Calculated properties

When TaMn₂Ga intermetallic (P4/mmm, tetragonal) (+3.6% equibiaxial strain in (001), other strain components zero) is calculated with PBEsol+DMFT, the largest long-lived d-shell local moment in the paramagnetic state is 1.184 Bohr magnetons, the max. d-shell μ_inst is 2.227 Bohr magnetons and the quasiparticle mass enhancement is 2.580.